Calculated properties

With r2SCAN+U+rVV10, we obtain for Co(HSeO3)2·2H2O (space group P21/c) a phonon cutoff frequency of 3557 cm⁻¹, a highest LO phonon frequency at Γ of 3557 cm⁻¹, an average phonon frequency of 828 cm⁻¹, a Debye temperature from the first moment of the phonon density of states of 1588 K, a largest frequency gap in the phonon band structure of 1542 cm⁻¹ and an E_ZPE of 154.0 meV per atom.
With r2SCAN+U, we obtain for SrCrAsO6 (space group P312) a phonon cutoff frequency of 749 cm⁻¹, a highest LO phonon frequency at Γ of 741 cm⁻¹, an average phonon frequency of 395 cm⁻¹, a Debye temperature from the first moment of the phonon density of states of 759 K, a largest frequency gap in the phonon band structure of 26 cm⁻¹ and an E_ZPE of 73.5 meV per atom.
Calculations on InScAg2Se4 (space group I-4) with r2SCAN+rVV10 yield a phonon cutoff frequency of 299 cm⁻¹, a highest LO phonon frequency at Γ of 299 cm⁻¹, an average phonon frequency of 131 cm⁻¹, a Debye temperature from the first moment of the phonon density of states of 252 K, a largest frequency gap in the phonon band structure of 50 cm⁻¹ and an E_ZPE of 24.4 meV per atom.
Calculations on Li3As (space group P63/mmc) with r²SCAN yield a phonon cutoff frequency of 499 cm⁻¹, an average phonon frequency of 270 cm⁻¹, a Debye temperature from the first moment of the phonon density of states of 518 K, a largest frequency gap in the phonon band structure of 0 cm⁻¹, an E_ZPE of 50.3 meV per atom and a constant-volume specific heat (Cv, 298 K) of 0.888 J/g·K.
With r²SCAN, we obtain for ScPtBi (space group F-43m) (remark: may be too low, without LO-TO splitting) a phonon cutoff frequency of 243 cm⁻¹.
Calculations on ordered W0.25Mo0.75S2 (space group P-6m2) with r2SCAN+rVV10 yield a phonon cutoff frequency of 473 cm⁻¹, an average phonon frequency of 293 cm⁻¹, a Debye temperature from the first moment of the phonon density of states of 563 K, a largest frequency gap in the phonon band structure of 44 cm⁻¹, an E_ZPE of 54.6 meV per atom and a constant-volume specific heat (Cv, 298 K) of 0.343 J/g·K.
Calculations on KGaSe2O6 (space group Pnma) with r²SCAN yield a phonon cutoff frequency of 856 cm⁻¹, a highest LO phonon frequency at Γ of 856 cm⁻¹, an average phonon frequency of 350 cm⁻¹, a Debye temperature from the first moment of the phonon density of states of 672 K, a largest frequency gap in the phonon band structure of 98 cm⁻¹ and an E_ZPE of 65.2 meV per atom.
Calculations on Sr10P6O24S (space group P-3) with r²SCAN yield a phonon cutoff frequency of 1112 cm⁻¹, a highest LO phonon frequency at Γ of 1112 cm⁻¹, an average phonon frequency of 413 cm⁻¹, a Debye temperature from the first moment of the phonon density of states of 793 K, a largest frequency gap in the phonon band structure of 343 cm⁻¹ and an E_ZPE of 76.9 meV per atom.